DFT results

Compound & Symmetry & Case & Functional & Substitution energy E_sub [eV] \\
\hline
Sc2In2GaN5 & No. 160 & C at the N position (next to 3 In and 3 Sc), 1 in 20 & MACE-MPA-0 (machine-learned potential) & 2.57 \\